First-principles data

Within harmonic transition-state theory on rev-vdW-DF2, the reaction MoCp(CO)2(NO)* → Mo(cyclo[CCHCHCHCH])(CO)2(NO)* + H* on Mo(110) precovered with 1.7 (Cp) per nm² (1.75 nm² cell) (remark: this method missed its lab check on clean surfaces' barriers; an adsorbed state may be short-lived; it may split as it lands; the barrier may be too high, as the path starts above the reactants' lowest state; may be too fast, as any rise to the separated fragments isn't counted) is found to have a base-10 logarithm of the forward reaction rate constant in s⁻¹ at 200 °C of -10.8, a base-10 logarithm of the forward reaction rate constant in s⁻¹ at 300 °C of -6.8 and a base-10 logarithm of the forward reaction rate constant in s⁻¹ at 400 °C of -3.9.
Within harmonic transition-state theory on r2SCAN+rVV10//rev-vdW-DF2, the loss of one H atom from adsorbed CHCHCHC to the Co(0001) surface, leaving CCHCHC* and H* (remark: the same calculation in rev-vdW-DF2 missed its lab check on barriers; its magnetic state may differ from rev-vdW-DF2's) is found to have a base-10 logarithm of the forward reaction rate constant in s⁻¹ at 200 °C of 8.1, a base-10 logarithm of the forward reaction rate constant in s⁻¹ at 300 °C of 9.0, a base-10 logarithm of the forward reaction rate constant in s⁻¹ at 400 °C of 9.7 and a base-10 logarithm of the per-site reverse rate constant in s⁻¹ at 300 °C and unit coverages of 8.9.
Within harmonic transition-state theory on r2SCAN+rVV10//rev-vdW-DF2, the surface reaction pentane-2,4-dionate(a) → CH₃CCHC(CH₃)O(a) + O(a) over Al/Ir-terminated IrAl(110) (acac: acetylacetonate) (remark: the same calculation in rev-vdW-DF2 missed its lab check on barriers) is found to have a base-10 logarithm of the forward reaction rate constant in s⁻¹ at 200 °C of 9.1, a base-10 logarithm of the forward reaction rate constant in s⁻¹ at 300 °C of 9.8, a base-10 logarithm of the forward reaction rate constant in s⁻¹ at 400 °C of 10.2 and a base-10 logarithm of the per-site reverse rate constant in s⁻¹ at 300 °C and unit coverages of 6.1.
Within harmonic transition-state theory on optB88-vdW//rev-vdW-DF2, the loss of one H atom from adsorbed CHC to the Ru(10-11) surface, leaving C2* and H* (remark: the same calculation in rev-vdW-DF2 missed its lab check on barriers) is found to have a base-10 logarithm of the forward reaction rate constant in s⁻¹ at 200 °C of -1.2, a base-10 logarithm of the forward reaction rate constant in s⁻¹ at 300 °C of 1.3, a base-10 logarithm of the forward reaction rate constant in s⁻¹ at 400 °C of 3.1 and a base-10 logarithm of the per-site reverse rate constant in s⁻¹ at 300 °C and unit coverages of 4.5.
Within harmonic transition-state theory on r2SCAN+rVV10//rev-vdW-DF2, the reaction BN(CH3)2* → N(CH3)2* + B* on W(110) (remark: the same calculation in rev-vdW-DF2 missed its lab check on barriers) is found to have a base-10 logarithm of the forward reaction rate constant in s⁻¹ at 200 °C of -1.1, a base-10 logarithm of the forward reaction rate constant in s⁻¹ at 300 °C of 1.3, a base-10 logarithm of the forward reaction rate constant in s⁻¹ at 400 °C of 3.1 and a base-10 logarithm of the per-site reverse rate constant in s⁻¹ at 300 °C and unit coverages of 4.1.
Within harmonic transition-state theory on optB88-vdW//rev-vdW-DF2, the reaction SiClOC(CH3)(CHC(CH3)(O))* → SiOC(CH3)(CHC(CH3)(O))* + Cl* on Ni/Si-terminated NiSi(111) (remark: the same calculation in rev-vdW-DF2 missed its lab check on barriers) is found to have a base-10 logarithm of the forward reaction rate constant in s⁻¹ at 200 °C of 4.3, a base-10 logarithm of the forward reaction rate constant in s⁻¹ at 300 °C of 5.7 and a base-10 logarithm of the forward reaction rate constant in s⁻¹ at 400 °C of 6.8.
the surface step SiHCH₃(ads) → CH₃(ads) + SiH(ads) on CsCl-structured RuSi(110) with mixed Ru/Si termination was studied in harmonic transition-state theory on rev-vdW-DF2 (remark: this method missed its lab check on barriers), where its base-10 logarithm of the forward reaction rate constant in s⁻¹ at 200 °C equals 0.6, its base-10 logarithm of the forward reaction rate constant in s⁻¹ at 300 °C equals 2.7, its base-10 logarithm of the forward reaction rate constant in s⁻¹ at 400 °C equals 4.2 and its base-10 logarithm of the per-site reverse rate constant in s⁻¹ at 300 °C and unit coverages equals 9.6.
Within harmonic transition-state theory on r2SCAN+rVV10//rev-vdW-DF2, splitting of chemisorbed SiClF into adsorbed SiF and a chlorine adatom on Si-terminated WSi₂(112) with the tetragonal structure (remark: the same calculation in rev-vdW-DF2 missed its lab check on barriers) is found to have a base-10 logarithm of the forward reaction rate constant in s⁻¹ at 200 °C of 8.6, a base-10 logarithm of the forward reaction rate constant in s⁻¹ at 300 °C of 9.3 and a base-10 logarithm of the forward reaction rate constant in s⁻¹ at 400 °C of 9.8.
the reaction SiH4* + Br* → SiH3* + HBr* on Si-terminated C49-TiSi2(021) (axes a < c < b) was studied in harmonic transition-state theory on rev-vdW-DF2 (remark: this method missed its lab check on barriers; DFT didn't follow the whole path), where its log10 of the forward rate constant in s⁻¹ at 200 °C, per site at unit coverages equals 4.1, its log10 of the forward rate constant in s⁻¹ at 300 °C, per site at unit coverages equals 5.5, its log10 of the forward rate constant in s⁻¹ at 400 °C, per site at unit coverages equals 6.5 and its base-10 logarithm of the per-site reverse rate constant in s⁻¹ at 300 °C and unit coverages equals 10.3.
Within harmonic transition-state theory on r2SCAN+rVV10//rev-vdW-DF2, the reaction IrO(hfac)* → Ir(hfac)* + O* on Ir(111) (hfac: hexafluoroacetylacetonate) (remark: the same calculation in rev-vdW-DF2 missed its lab check on barriers) is found to have a base-10 logarithm of the forward reaction rate constant in s⁻¹ at 200 °C of 3.0, a base-10 logarithm of the forward reaction rate constant in s⁻¹ at 300 °C of 5.1, a base-10 logarithm of the forward reaction rate constant in s⁻¹ at 400 °C of 6.5 and a base-10 logarithm of the per-site reverse rate constant in s⁻¹ at 300 °C and unit coverages of 6.1.
the reaction CH3C(CH2)2NH2* → CH3C(CH)(CH2)NH2* + H* on Mo/N-terminated β-Mo2N(001) was studied in harmonic transition-state theory on optB88-vdW//rev-vdW-DF2 (remark: the same calculation in rev-vdW-DF2 missed its lab check on barriers), where its base-10 logarithm of the forward reaction rate constant in s⁻¹ at 200 °C equals 6.8, its base-10 logarithm of the forward reaction rate constant in s⁻¹ at 300 °C equals 7.9, its base-10 logarithm of the forward reaction rate constant in s⁻¹ at 400 °C equals 8.7 and its base-10 logarithm of the per-site reverse rate constant in s⁻¹ at 300 °C and unit coverages equals 7.3.
the reaction Ta(NH2)F3* → Ta(HF)(NH)F2* on N-terminated ε-TaN(10-11) was studied in harmonic transition-state theory on rev-vdW-DF2 (remark: this method missed its lab check on barriers), where its base-10 logarithm of the forward reaction rate constant in s⁻¹ at 200 °C equals -6.5, its base-10 logarithm of the forward reaction rate constant in s⁻¹ at 300 °C equals -2.8, its base-10 logarithm of the forward reaction rate constant in s⁻¹ at 400 °C equals -0.2 and its log₁₀ of the backward rate constant k_b (s⁻¹) at 300 °C equals 7.6.
the elementary step CH₃OH* → CH₃* + OH* on RhAl(110) with mixed Al/Rh termination was studied in harmonic transition-state theory on RPBE//rev-vdW-DF2, where its base-10 logarithm of the forward reaction rate constant in s⁻¹ at 200 °C equals -2.5, its base-10 logarithm of the forward reaction rate constant in s⁻¹ at 300 °C equals 0.3, its base-10 logarithm of the forward reaction rate constant in s⁻¹ at 400 °C equals 2.3, its base-10 logarithm of the per-site reverse rate constant in s⁻¹ at 300 °C and unit coverages equals -2.6 and its log10 of the reaction probability per gas-surface collision at 300 °C equals -14.6.
CH₃CH_ad → CH₂CH_ad + H_ad on PtSi (011) (Si-terminated, axes b < a < c) was studied in harmonic transition-state theory on r2SCAN+rVV10//rev-vdW-DF2 (remark: the same calculation in rev-vdW-DF2 missed its lab check on barriers), where its base-10 logarithm of the forward reaction rate constant in s⁻¹ at 200 °C equals 10.3, its base-10 logarithm of the forward reaction rate constant in s⁻¹ at 300 °C equals 10.7, its base-10 logarithm of the forward reaction rate constant in s⁻¹ at 400 °C equals 11.1 and its base-10 logarithm of the per-site reverse rate constant in s⁻¹ at 300 °C and unit coverages equals 3.6.
Within harmonic transition-state theory on rev-vdW-DF2, the reaction Ni(iPr-amd)* → Ni(CH3CH(CH3)NC(CH3)NC(CH3)CH3)* + H* on Ni-terminated δ-Ni2Si(100) (axes b < a < c) (iPr-amd: N,N'-diisopropylacetamidinate) (remark: this method missed its lab check on barriers) is found to have a base-10 logarithm of the forward reaction rate constant in s⁻¹ at 200 °C of 8.6, a base-10 logarithm of the forward reaction rate constant in s⁻¹ at 300 °C of 9.6, a base-10 logarithm of the forward reaction rate constant in s⁻¹ at 400 °C of 10.2 and a base-10 logarithm of the per-site reverse rate constant in s⁻¹ at 300 °C and unit coverages of 8.4.
Within harmonic transition-state theory on optB88-vdW//rev-vdW-DF2, the reaction Ti(Cp)* → Ti(cyclo[CCHCHCHCH])* + H* on Al-terminated γ-TiAl(110) (remark: the same calculation in rev-vdW-DF2 missed its lab check on barriers) is found to have a base-10 logarithm of the forward reaction rate constant in s⁻¹ at 200 °C of -4.9, a base-10 logarithm of the forward reaction rate constant in s⁻¹ at 300 °C of -1.9, a base-10 logarithm of the forward reaction rate constant in s⁻¹ at 400 °C of 0.2 and a base-10 logarithm of the per-site reverse rate constant in s⁻¹ at 300 °C and unit coverages of 0.5.
Within harmonic transition-state theory on optB88-vdW//rev-vdW-DF2, the loss of one H atom from adsorbed CFCOH to the Rh(211) surface, leaving CFCO* and H* (remark: the same calculation in rev-vdW-DF2 missed its lab check on barriers) is found to have a base-10 logarithm of the forward reaction rate constant in s⁻¹ at 200 °C of 6.1, a base-10 logarithm of the forward reaction rate constant in s⁻¹ at 300 °C of 7.4, a base-10 logarithm of the forward reaction rate constant in s⁻¹ at 400 °C of 8.3, a base-10 logarithm of the per-site reverse rate constant in s⁻¹ at 300 °C and unit coverages of 3.6 and a log10 of the reaction probability per gas-surface collision at 300 °C of 0.0.
the Al(C₂H₅)₃F* + TaF₄* → Al(C₂H₅)₂F* + Ta(C₂H₅)F₄* step on the (110) surface of Al₃Ta with Al termination was studied in harmonic transition-state theory on r2SCAN+rVV10//rev-vdW-DF2 (remark: the same calculation in rev-vdW-DF2 missed its lab check on barriers; the saddle is only one stage's, and another may be higher; DFT didn't follow the whole path), where its log10 of the forward rate constant in s⁻¹ at 200 °C, per site at unit coverages equals 6.2, its log10 of the forward rate constant in s⁻¹ at 300 °C, per site at unit coverages equals 7.3, its log10 of the forward rate constant in s⁻¹ at 400 °C, per site at unit coverages equals 8.1 and its base-10 logarithm of the per-site reverse rate constant in s⁻¹ at 300 °C and unit coverages equals 3.6.
the surface reaction CH₃N(CH₂)CH₂CN(CH₃)CH₃(ads) + O(ads) → CH₃N(CH)CH₂CN(CH₃)CH₃(ads) + OH(ads) on Ni(111) was studied in harmonic transition-state theory on RPBE//rev-vdW-DF2, where its log10 of the forward rate constant in s⁻¹ at 200 °C, per site at unit coverages equals -0.2, its log10 of the forward rate constant in s⁻¹ at 300 °C, per site at unit coverages equals 2.2, its log10 of the forward rate constant in s⁻¹ at 400 °C, per site at unit coverages equals 3.9 and its base-10 logarithm of the per-site reverse rate constant in s⁻¹ at 300 °C and unit coverages equals 4.5.
Within harmonic transition-state theory on rev-vdW-DF2, the reaction Ti(N(CH3)2)(NH2)(Cp)* → Ti(N(CH3)2)Cp(NH)* + H* on N/Ti-terminated TiN(100) (remark: this method missed its lab check on barriers) is found to have a base-10 logarithm of the forward reaction rate constant in s⁻¹ at 200 °C of 4.2, a base-10 logarithm of the forward reaction rate constant in s⁻¹ at 300 °C of 5.7, a base-10 logarithm of the forward reaction rate constant in s⁻¹ at 400 °C of 6.7 and a base-10 logarithm of the per-site reverse rate constant in s⁻¹ at 300 °C and unit coverages of 7.5.
Within harmonic transition-state theory on r2SCAN+rVV10//rev-vdW-DF2, the reaction Mo(CO)6* → Mo(CO)5* + CO* on Si-terminated tetragonal MoSi2(112) precovered with 2.4 Cl per nm² (1.65 nm² cell) (remark: the same calculation in rev-vdW-DF2 missed its lab check on clean surfaces' barriers) is found to have a base-10 logarithm of the forward reaction rate constant in s⁻¹ at 200 °C of 5.0, a base-10 logarithm of the forward reaction rate constant in s⁻¹ at 300 °C of 5.9, a base-10 logarithm of the forward reaction rate constant in s⁻¹ at 400 °C of 6.6, a base-10 logarithm of the per-site reverse rate constant in s⁻¹ at 300 °C and unit coverages of 0.2 and a log₁₀ of the reaction probability per gas-surface collision at 300 °C, without blocking by the layer of -6.0.
Within harmonic transition-state theory on optB88-vdW//rev-vdW-DF2, the elementary step SiCl₂I* + * → SiCl₂* + I* on NiSi₂(111) with Si termination (remark: the same calculation in rev-vdW-DF2 missed its lab check on barriers) is found to have a base-10 logarithm of the forward reaction rate constant in s⁻¹ at 200 °C of 4.5, a base-10 logarithm of the forward reaction rate constant in s⁻¹ at 300 °C of 5.9, a base-10 logarithm of the forward reaction rate constant in s⁻¹ at 400 °C of 6.9 and a base-10 logarithm of the per-site reverse rate constant in s⁻¹ at 300 °C and unit coverages of 5.5.
the reaction NiHCl* + H* → NiCl* + H2* on Al/Ni-terminated NiAl(110) was studied in harmonic transition-state theory on r2SCAN+rVV10//rev-vdW-DF2 (remark: the same calculation in rev-vdW-DF2 missed its lab check on barriers), where its log10 of the forward rate constant in s⁻¹ at 200 °C, per site at unit coverages equals -0.6, its log10 of the forward rate constant in s⁻¹ at 300 °C, per site at unit coverages equals 1.8, its log10 of the forward rate constant in s⁻¹ at 400 °C, per site at unit coverages equals 3.5 and its base-10 logarithm of the per-site reverse rate constant in s⁻¹ at 300 °C and unit coverages equals 7.2.
Within harmonic transition-state theory on r2SCAN+rVV10//rev-vdW-DF2, the reaction CN* → C* + N* on Co/Si-terminated CoSi(100) (remark: the same calculation in rev-vdW-DF2 missed its lab check on barriers; the slab's lower magnetic state isn't used) is found to have a base-10 logarithm of the forward reaction rate constant in s⁻¹ at 200 °C of -11.9, a base-10 logarithm of the forward reaction rate constant in s⁻¹ at 300 °C of -7.6 and a base-10 logarithm of the forward reaction rate constant in s⁻¹ at 400 °C of -4.6.
the elementary step AlF₃* + * → AlF₂* + F* on Al₃Ti(110) with Al termination was studied in harmonic transition-state theory on r2SCAN+rVV10//rev-vdW-DF2 (remark: the same calculation in rev-vdW-DF2 missed its lab check on barriers), where its base-10 logarithm of the forward reaction rate constant in s⁻¹ at 200 °C equals 5.0, its base-10 logarithm of the forward reaction rate constant in s⁻¹ at 300 °C equals 6.4, its base-10 logarithm of the forward reaction rate constant in s⁻¹ at 400 °C equals 7.5, its base-10 logarithm of the per-site reverse rate constant in s⁻¹ at 300 °C and unit coverages equals 11.0 and its log10 of the reaction probability per gas-surface collision at 300 °C equals 0.0.